Calculated properties

Within mTASK, a two-dimensional (2D) nanosheet of Mo2SeS3 (Pm) (1 ML) (remark: doubtful) is found to have a valence band maximum below the vacuum level of 5.99 eV. the Y6Rh5Ga(001) surface (Immm) (thickness t = 14.5 Å) was studied in r2SCAN, where its surface formation energy equals 1.29 J/m^2. In2S3 (I4_1/amd) was studied in PBEsol, where its enthalpy of formation equals -0.60 eV per atom. When In2S3 (I41/amd) is measured, the formation enthalpy is -355.8 kJ/mol, or -0.7375 eV/atom (298 K). the LiTbSe2(11-20) surface (R-3m) (thickness t = 4.0 Å) was studied in HISS, where its valence band maximum below the vacuum level equals 6.29 eV. Within r²SCAN+rVV10, MnSe2O5 (C2/c) is found to have a maximum atom-resolved spin moment of 4.373 μ_B. the CaMgLa2(110) surface (P4mm) (thickness t = 5.2 Å) was studied in LDA, where its E_vac − E_F equals 2.88 eV. Within N12, the point defect P_Ge in α-quartz GeO2 (1-in-9 replacement) (remark: doubtful: it includes the strain energy of another functional's geometry) is found to have a substitution energy of 0.07 eV. A neutral Sc vacancy (site 1 of 7) in Sc14HfTi (Amm2) (32-atom cell) was studied in WC, where its DOS within ~0.4 eV of E_F equals 1.671 states/eV per atom.